Relaxed structures from a DFT study of C on Al's site at the threading edge (a-type) dislocation in AlN (P63mc)

They can include metastable forms and reference structures, such as a clean host or a free molecule. Learned potentials proposed many of the starting structures, and made any amorphous part.

The defect in the dipole's cell (Al339CN340, net moment 1 μB), relaxed in r2SCAN:
680
Lattice="26.4386 0 -0.0002 1.6211 26.9622 -0.0001 0 0 9.9566" pbc="T T T"
N 8.973 9.049 1.819
N 20.819 19.058 1.847
N 23.569 19.323 1.784
N 22.198 0.121 1.896
N 18.929 0.152 1.901
N 15.612 0.336 1.898
N 25.512 0.255 1.895
N 2.404 0.448 1.894
N 12.291 0.544 1.898
N 5.718 0.612 1.896
N 9.002 0.663 1.898
N 20.581 2.798 1.893
N 23.813 2.824 1.893
N 0.653 2.947 1.894
N 17.34 2.872 1.896
N 14.042 3.047 1.897
N 3.975 3.124 1.895
N 7.336 3.317 1.899
N 10.687 3.277 1.899
N 19.019 5.499 1.891
N 22.193 5.474 1.889
N 25.379 5.531 1.891
N 15.818 5.608 1.896
N 2.17 5.667 1.896
N 12.54 5.82 1.903
N 5.472 5.886 1.904
N 8.982 6.24 1.929
N 20.66 8.182 1.882
N 23.72 8.196 1.881
N 17.617 8.261 1.882
N 26.767 8.3 1.882
N 14.623 8.431 1.879
N 3.324 8.489 1.877
N 11.741 8.707 1.856
N 6.194 8.771 1.853
N 19.206 10.944 1.875
N 22.185 10.896 1.873
N 25.162 10.973 1.874
N 16.261 11.105 1.876
N 1.665 11.158 1.875
N 13.359 11.34 1.871
N 4.574 11.386 1.868
N 7.477 11.616 1.855
N 10.471 11.598 1.856
N 20.71 13.623 1.866
N 23.651 13.642 1.865
N 17.786 13.778 1.872
N 26.56 13.839 1.872
N 3.045 14.036 1.872
N 14.882 14.007 1.875
N 5.976 14.233 1.868
N 11.962 14.216 1.869
N 8.973 14.295 1.867
N 22.188 16.304 1.852
N 19.291 16.429 1.862
N 25.031 16.526 1.867
N 1.525 16.692 1.874
N 16.401 16.68 1.876
N 4.467 16.878 1.874
N 13.466 16.869 1.875
N 7.464 16.973 1.873
N 10.478 16.97 1.874
N 17.996 19.34 1.876
N 26.407 19.323 1.87
N 2.9 19.516 1.873
N 15.044 19.521 1.879
N 5.923 19.63 1.878
N 12.029 19.632 1.88
N 8.978 19.67 1.879
N 20.054 21.88 1.875
N 16.881 22.099 1.887
N 27.523 22.081 1.884
N 4.252 22.232 1.887
N 13.719 22.249 1.888
N 7.411 22.317 1.886
N 10.565 22.324 1.887
N 22.165 24.343 1.918
N 25.555 24.484 1.9
N 18.779 24.59 1.902
N 2.474 24.747 1.892
N 15.471 24.801 1.896
N 5.751 24.902 1.892
N 12.218 24.94 1.894
N 8.99 24.974 1.892
C 23.283 20.74 2.056
N 24.233 21.64 2.131
Al 22.205 18.053 2.436
Al 26.059 21.061 2.42
Al 22.199 1.943 2.471
Al 18.949 1.972 2.473
Al 15.657 2.136 2.475
Al 25.476 2.059 2.472
Al 2.35 2.237 2.474
Al 12.33 2.348 2.475
Al 5.684 2.414 2.474
Al 9.005 2.476 2.474
Al 20.6 4.603 2.474
Al 23.796 4.627 2.474
Al 0.584 4.741 2.476
Al 17.396 4.675 2.476
Al 14.142 4.84 2.479
Al 3.862 4.91 2.478
Al 7.237 5.111 2.494
Al 10.804 5.062 2.503
Al 19.111 7.298 2.478
Al 22.193 7.273 2.477
Al 25.277 7.329 2.478
Al 16.054 7.404 2.481
Al 1.901 7.458 2.481
Al 4.892 7.647 2.482
Al 13.056 7.59 2.483
Al 7.701 7.946 2.493
Al 10.212 7.897 2.486
Al 20.681 9.974 2.476
Al 23.695 9.988 2.476
Al 17.684 10.058 2.477
Al 26.69 10.097 2.477
Al 14.731 10.231 2.476
Al 3.2 10.287 2.475
Al 6.102 10.539 2.473
Al 11.828 10.488 2.472
Al 8.969 10.747 2.471
Al 19.206 12.729 2.474
Al 22.185 12.677 2.473
Al 25.159 12.759 2.474
Al 16.268 12.901 2.475
Al 1.646 12.955 2.473
Al 13.359 13.132 2.474
Al 4.567 13.169 2.474
Al 10.449 13.349 2.476
Al 7.488 13.365 2.476
Al 20.7 15.392 2.469
Al 23.665 15.408 2.473
Al 17.777 15.565 2.473
Al 26.559 15.631 2.467
Al 3.047 15.824 2.474
Al 14.877 15.802 2.475
Al 5.988 16.006 2.475
Al 11.946 15.991 2.477
Al 8.97 16.064 2.476
Al 19.329 18.201 2.469
Al 25.028 18.303 2.454
Al 1.486 18.477 2.475
Al 16.462 18.476 2.476
Al 4.439 18.663 2.472
Al 13.505 18.655 2.476
Al 7.458 18.753 2.474
Al 10.493 18.751 2.475
Al 21.346 20.723 2.543
Al 18.377 21.107 2.467
Al 2.715 21.293 2.461
Al 15.251 21.301 2.471
Al 5.852 21.413 2.471
Al 12.118 21.417 2.472
Al 8.987 21.454 2.472
Al 20.374 23.639 2.477
Al 23.913 23.567 2.456
Al 27.318 23.839 2.468
Al 17.062 23.88 2.471
Al 4.152 24.012 2.47
Al 13.808 24.038 2.472
Al 7.385 24.104 2.471
Al 10.593 24.114 2.472
Al 22.182 26.216 2.472
Al 25.503 26.32 2.457
Al 18.848 26.388 2.474
Al 2.405 26.529 2.471
Al 15.529 26.596 2.473
Al 5.714 26.692 2.471
Al 12.244 26.739 2.472
Al 8.989 26.772 2.472
N 7.672 7.847 4.342
N 10.246 7.814 4.341
N 8.966 10.717 4.327
N 20.679 15.349 4.344
N 23.678 15.371 4.348
N 22.186 17.945 4.296
N 19.315 18.164 4.341
N 24.948 18.287 4.341
N 25.984 21.116 4.349
N 18.946 1.992 4.386
N 22.199 1.971 4.383
N 25.482 2.099 4.38
N 15.655 2.159 4.387
N 2.351 2.269 4.383
N 5.687 2.441 4.389
N 12.325 2.373 4.39
N 9.004 2.499 4.39
N 20.601 4.615 4.379
N 23.796 4.644 4.378
N 17.399 4.688 4.381
N 0.582 4.763 4.379
N 3.856 4.932 4.384
N 14.145 4.858 4.386
N 7.245 5.138 4.393
N 10.78 5.099 4.392
N 19.115 7.295 4.371
N 22.193 7.273 4.371
N 25.273 7.328 4.37
N 16.067 7.394 4.369
N 1.886 7.451 4.367
N 4.858 7.622 4.361
N 13.086 7.564 4.363
N 17.677 10.04 4.365
N 20.679 9.963 4.365
N 23.698 9.977 4.365
N 26.695 10.081 4.364
N 14.724 10.209 4.365
N 3.204 10.267 4.364
N 6.104 10.51 4.351
N 11.823 10.459 4.355
N 19.191 12.703 4.359
N 22.185 12.657 4.358
N 25.173 12.736 4.359
N 1.659 12.934 4.363
N 16.25 12.877 4.364
N 4.579 13.15 4.36
N 13.343 13.108 4.362
N 7.493 13.345 4.35
N 10.439 13.328 4.351
N 17.758 15.538 4.359
N 26.567 15.61 4.356
N 3.052 15.811 4.363
N 14.862 15.78 4.365
N 5.994 15.992 4.36
N 11.936 15.975 4.361
N 8.968 16.052 4.359
N 1.441 18.479 4.366
N 16.461 18.457 4.367
N 13.504 18.643 4.369
N 4.428 18.654 4.367
N 7.455 18.748 4.368
N 10.491 18.744 4.368
N 21.479 20.657 4.418
N 18.423 21.102 4.394
N 2.696 21.299 4.372
N 15.267 21.303 4.383
N 5.846 21.418 4.376
N 12.124 21.421 4.378
N 8.988 21.46 4.376
N 20.413 23.654 4.401
N 23.946 23.664 4.368
N 17.074 23.897 4.389
N 27.305 23.883 4.382
N 4.148 24.034 4.381
N 7.385 24.121 4.38
N 10.595 24.128 4.381
N 13.812 24.053 4.384
N 22.182 26.244 4.389
N 18.851 26.409 4.39
N 25.515 26.394 4.369
N 2.406 26.568 4.382
N 15.528 26.62 4.388
N 5.716 26.719 4.384
N 8.99 26.794 4.385
N 12.243 26.76 4.386
Al 12.549 5.827 4.94
Al 5.455 5.895 4.937
Al 8.972 6.297 4.861
Al 8.97 8.991 4.941
Al 18.924 0.183 4.96
Al 22.205 0.166 4.959
Al 25.527 0.311 4.959
Al 15.609 0.36 4.963
Al 2.408 0.479 4.962
Al 5.718 0.634 4.96
Al 12.289 0.566 4.961
Al 9.001 0.681 4.96
Al 20.58 2.821 4.96
Al 17.337 2.895 4.96
Al 23.818 2.851 4.959
Al 0.658 2.979 4.959
Al 14.04 3.071 4.959
Al 3.974 3.151 4.958
Al 7.335 3.34 4.953
Al 10.685 3.305 4.952
Al 19.022 5.508 4.96
Al 22.194 5.485 4.96
Al 25.377 5.544 4.958
Al 15.826 5.617 4.956
Al 2.16 5.681 4.954
Al 20.66 8.178 4.963
Al 23.72 8.192 4.963
Al 17.618 8.253 4.964
Al 26.766 8.293 4.962
Al 14.628 8.415 4.964
Al 3.317 8.475 4.963
Al 6.198 8.734 4.955
Al 11.737 8.674 4.955
Al 19.197 10.925 4.965
Al 22.185 10.881 4.965
Al 25.171 10.956 4.964
Al 1.675 11.139 4.963
Al 16.249 11.085 4.964
Al 13.345 11.317 4.962
Al 4.585 11.365 4.962
Al 7.486 11.588 4.96
Al 10.457 11.568 4.96
Al 20.696 13.589 4.964
Al 23.661 13.61 4.965
Al 17.769 13.753 4.964
Al 26.577 13.814 4.962
Al 3.058 14.02 4.964
Al 14.864 13.983 4.963
Al 5.988 14.215 4.963
Al 11.946 14.195 4.963
Al 8.97 14.279 4.962
Al 22.17 16.227 4.952
Al 19.276 16.399 4.964
Al 25.046 16.472 4.963
Al 1.527 16.686 4.968
Al 16.388 16.657 4.965
Al 4.473 16.865 4.966
Al 13.455 16.851 4.966
Al 7.465 16.963 4.965
Al 10.472 16.958 4.965
Al 20.824 19 4.955
Al 18.011 19.315 4.969
Al 26.334 19.344 4.978
Al 2.875 19.509 4.973
Al 15.051 19.507 4.97
Al 5.913 19.625 4.968
Al 12.03 19.626 4.968
Al 8.975 19.666 4.967
Al 20.157 21.843 5
Al 16.909 22.1 4.971
Al 27.515 22.096 4.981
Al 4.238 22.238 4.967
Al 7.406 22.324 4.965
Al 10.566 22.33 4.965
Al 13.727 22.255 4.967
Al 22.167 24.409 4.958
Al 18.789 24.602 4.968
Al 25.61 24.625 4.966
Al 2.478 24.779 4.967
Al 15.474 24.818 4.965
Al 5.749 24.92 4.964
Al 8.99 24.989 4.963
Al 12.218 24.955 4.963
Al 23.426 18.992 5.095
Al 24.494 22.027 5.065
N 11.741 8.706 6.835
N 6.194 8.772 6.831
N 8.973 9.049 6.797
N 13.358 11.34 6.849
N 4.574 11.389 6.846
N 7.476 11.617 6.833
N 10.471 11.598 6.834
N 20.7 13.598 6.842
N 23.652 13.625 6.843
N 5.975 14.235 6.846
N 11.961 14.217 6.848
N 8.972 14.296 6.845
N 22.163 16.23 6.814
N 19.278 16.408 6.844
N 25.03 16.507 6.845
N 1.513 16.704 6.85
N 20.786 18.977 6.813
N 26.329 19.352 6.837
N 24.357 21.924 6.838
N 22.203 0.14 6.878
N 18.929 0.158 6.877
N 15.617 0.329 6.878
N 25.524 0.283 6.873
N 2.407 0.451 6.872
N 12.294 0.541 6.876
N 5.718 0.612 6.874
N 9.003 0.662 6.876
N 20.579 2.803 6.872
N 23.815 2.83 6.872
N 17.339 2.874 6.874
N 0.658 2.956 6.872
N 14.043 3.045 6.876
N 3.976 3.126 6.874
N 7.336 3.317 6.878
N 10.688 3.276 6.877
N 19.018 5.5 6.869
N 22.193 5.476 6.868
N 25.38 5.533 6.869
N 15.817 5.608 6.874
N 2.172 5.67 6.874
N 12.54 5.819 6.881
N 5.473 5.887 6.883
N 8.983 6.24 6.908
N 20.659 8.18 6.86
N 23.72 8.194 6.86
N 17.615 8.259 6.86
N 26.769 8.3 6.86
N 14.622 8.43 6.858
N 3.325 8.49 6.856
N 19.202 10.935 6.852
N 22.184 10.89 6.851
N 25.164 10.969 6.852
N 16.259 11.102 6.854
N 1.666 11.158 6.854
N 17.781 13.77 6.85
N 26.562 13.837 6.852
N 3.042 14.042 6.85
N 14.88 14.006 6.853
N 16.397 16.678 6.855
N 4.463 16.88 6.852
N 13.463 16.869 6.854
N 7.462 16.973 6.852
N 10.476 16.97 6.852
N 23.402 19.154 6.906
N 17.989 19.333 6.853
N 2.875 19.518 6.857
N 15.042 19.521 6.856
N 5.913 19.629 6.857
N 12.027 19.633 6.858
N 8.974 19.669 6.858
N 20.188 21.823 6.908
N 16.915 22.088 6.875
N 27.504 22.083 6.861
N 4.241 22.229 6.863
N 13.728 22.247 6.868
N 7.408 22.315 6.864
N 10.566 22.323 6.866
N 22.176 24.382 6.87
N 18.801 24.568 6.883
N 25.6 24.589 6.866
N 2.478 24.754 6.87
N 15.479 24.794 6.875
N 5.75 24.901 6.869
N 12.22 24.938 6.872
N 8.99 24.973 6.871
Al 18.947 1.974 7.45
Al 8.968 10.747 7.449
Al 23.664 15.39 7.449
Al 21.559 20.555 7.433
Al 18.432 21.083 7.449
Al 15.266 21.298 7.449
Al 5.845 21.413 7.45
Al 20.434 23.627 7.449
Al 23.957 23.616 7.417
Al 27.309 23.85 7.445
Al 4.149 24.011 7.448
Al 7.384 24.104 7.45
Al 22.183 26.223 7.441
Al 18.858 26.377 7.449
Al 5.714 26.692 7.45
Al 22.198 1.953 7.451
Al 15.659 2.132 7.452
Al 25.483 2.074 7.452
Al 2.352 2.24 7.453
Al 12.331 2.345 7.453
Al 5.684 2.414 7.452
Al 9.005 2.475 7.453
Al 20.599 4.605 7.453
Al 23.796 4.631 7.453
Al 0.587 4.746 7.455
Al 17.395 4.675 7.454
Al 14.142 4.838 7.457
Al 3.863 4.911 7.457
Al 7.238 5.111 7.472
Al 10.805 5.061 7.482
Al 19.11 7.298 7.456
Al 22.192 7.273 7.455
Al 25.278 7.33 7.456
Al 16.053 7.403 7.459
Al 1.902 7.46 7.459
Al 4.892 7.648 7.461
Al 13.056 7.589 7.461
Al 7.7 7.946 7.471
Al 10.211 7.897 7.464
Al 20.68 9.971 7.455
Al 23.696 9.986 7.455
Al 17.681 10.054 7.456
Al 26.691 10.096 7.455
Al 14.729 10.23 7.455
Al 3.2 10.288 7.454
Al 6.101 10.54 7.451
Al 11.827 10.488 7.45
Al 19.198 12.716 7.453
Al 22.183 12.668 7.452
Al 25.161 12.753 7.453
Al 16.263 12.897 7.453
Al 1.647 12.956 7.452
Al 13.357 13.131 7.452
Al 4.565 13.173 7.452
Al 10.448 13.349 7.454
Al 7.487 13.366 7.454
Al 20.681 15.356 7.451
Al 17.765 15.555 7.453
Al 26.555 15.633 7.452
Al 3.038 15.833 7.452
Al 14.872 15.801 7.453
Al 5.984 16.008 7.454
Al 11.944 15.991 7.455
Al 8.968 16.065 7.454
Al 22.144 17.939 7.463
Al 19.3 18.178 7.453
Al 24.95 18.309 7.46
Al 1.429 18.501 7.453
Al 16.456 18.476 7.454
Al 4.421 18.665 7.453
Al 13.503 18.655 7.454
Al 7.452 18.754 7.453
Al 10.49 18.751 7.454
Al 25.938 21.12 7.514
Al 2.69 21.298 7.456
Al 12.122 21.416 7.45
Al 8.986 21.454 7.45
Al 17.077 23.872 7.45
Al 13.812 24.036 7.45
Al 10.594 24.113 7.45
Al 25.521 26.361 7.457
Al 2.407 26.536 7.451
Al 15.532 26.591 7.451
Al 12.245 26.738 7.451
Al 8.989 26.772 7.45
N 19.116 7.295 9.349
N 22.193 7.272 9.349
N 25.273 7.327 9.348
N 16.067 7.395 9.348
N 1.886 7.45 9.346
N 4.858 7.621 9.339
N 13.086 7.564 9.341
N 7.672 7.847 9.32
N 10.246 7.814 9.32
N 17.677 10.04 9.344
N 20.679 9.962 9.344
N 23.698 9.976 9.343
N 26.695 10.08 9.343
N 14.724 10.209 9.344
N 3.203 10.267 9.342
N 6.104 10.509 9.33
N 11.823 10.459 9.333
N 8.966 10.717 9.306
N 19.191 12.703 9.339
N 22.185 12.655 9.337
N 25.172 12.734 9.338
N 1.657 12.934 9.342
N 16.251 12.877 9.342
N 4.58 13.147 9.338
N 13.343 13.108 9.34
N 7.493 13.344 9.328
N 10.439 13.328 9.329
N 20.685 15.347 9.331
N 23.677 15.368 9.328
N 17.759 15.538 9.339
N 26.557 15.613 9.342
N 3.054 15.803 9.341
N 14.863 15.78 9.344
N 5.994 15.991 9.339
N 11.937 15.975 9.34
N 8.968 16.052 9.338
N 22.185 17.929 9.323
N 19.319 18.165 9.33
N 24.938 18.293 9.335
N 1.455 18.452 9.341
N 16.464 18.457 9.346
N 13.506 18.644 9.347
N 4.432 18.652 9.345
N 7.457 18.748 9.345
N 10.493 18.744 9.346
N 21.626 20.599 9.321
N 26.094 21.041 9.347
N 23.885 23.927 9.312
N 18.943 1.996 9.364
N 22.2 1.966 9.364
N 25.481 2.093 9.362
N 15.655 2.158 9.364
N 2.352 2.268 9.362
N 5.687 2.441 9.367
N 12.325 2.373 9.368
N 9.004 2.499 9.368
N 20.601 4.614 9.358
N 23.796 4.641 9.357
N 17.398 4.689 9.36
N 0.581 4.761 9.358
N 3.856 4.932 9.363
N 14.145 4.858 9.364
N 7.245 5.138 9.371
N 10.78 5.099 9.37
N 18.456 21.089 9.364
N 2.725 21.304 9.36
N 15.277 21.3 9.359
N 5.855 21.419 9.354
N 12.128 21.42 9.355
N 8.991 21.46 9.354
N 20.425 23.65 9.375
N 17.078 23.893 9.366
N 27.314 23.878 9.362
N 4.154 24.036 9.36
N 7.388 24.122 9.359
N 10.597 24.128 9.359
N 13.814 24.052 9.362
N 22.167 26.26 9.37
N 18.852 26.405 9.366
N 25.52 26.373 9.375
N 2.409 26.564 9.362
N 15.529 26.618 9.365
N 5.718 26.72 9.362
N 8.991 26.794 9.363
N 12.243 26.76 9.364
Al 8.971 6.297 9.839
Al 23.388 19.249 9.775
Al 18.913 0.192 9.939
Al 22.206 0.154 9.936
Al 25.529 0.298 9.94
Al 15.609 0.358 9.939
Al 2.408 0.477 9.94
Al 5.719 0.635 9.939
Al 12.289 0.566 9.939
Al 9.001 0.681 9.938
Al 20.581 2.818 9.939
Al 23.817 2.848 9.938
Al 17.335 2.897 9.939
Al 0.658 2.976 9.938
Al 14.04 3.071 9.937
Al 3.974 3.15 9.936
Al 7.335 3.34 9.931
Al 10.686 3.305 9.931
Al 19.023 5.508 9.938
Al 22.194 5.484 9.938
Al 25.377 5.543 9.937
Al 15.826 5.618 9.934
Al 2.16 5.679 9.933
Al 12.549 5.827 9.918
Al 5.455 5.895 9.915
Al 20.661 8.177 9.942
Al 23.72 8.191 9.941
Al 17.619 8.252 9.942
Al 26.766 8.293 9.941
Al 14.628 8.415 9.942
Al 3.317 8.474 9.941
Al 6.198 8.733 9.933
Al 11.738 8.674 9.933
Al 8.97 8.991 9.919
Al 19.198 10.925 9.944
Al 22.185 10.88 9.943
Al 25.171 10.955 9.942
Al 1.674 11.139 9.941
Al 16.249 11.085 9.943
Al 13.345 11.317 9.94
Al 4.586 11.364 9.94
Al 7.486 11.588 9.938
Al 10.457 11.568 9.938
Al 20.698 13.589 9.944
Al 23.662 13.611 9.942
Al 17.77 13.754 9.943
Al 26.573 13.818 9.938
Al 3.059 14.017 9.941
Al 14.864 13.983 9.942
Al 5.988 14.215 9.941
Al 11.946 14.195 9.942
Al 8.97 14.279 9.94
Al 22.18 16.228 9.947
Al 19.28 16.398 9.942
Al 25.029 16.502 9.928
Al 1.528 16.679 9.941
Al 16.39 16.657 9.944
Al 4.471 16.865 9.942
Al 13.456 16.851 9.945
Al 7.465 16.963 9.943
Al 10.473 16.958 9.943
Al 20.837 18.995 9.937
Al 18.016 19.314 9.948
Al 26.345 19.343 9.93
Al 2.873 19.509 9.937
Al 15.054 19.507 9.949
Al 5.915 19.626 9.943
Al 12.032 19.626 9.946
Al 8.976 19.666 9.944
Al 20.217 21.817 9.915
Al 16.924 22.094 9.94
Al 27.483 22.064 9.923
Al 4.247 22.239 9.943
Al 7.411 22.324 9.943
Al 10.569 22.33 9.943
Al 13.732 22.253 9.943
Al 18.789 24.596 9.942
Al 25.612 24.553 9.947
Al 2.476 24.769 9.939
Al 15.476 24.816 9.942
Al 5.751 24.921 9.941
Al 8.991 24.99 9.941
Al 12.219 24.954 9.941
Al 22.118 24.433 9.955
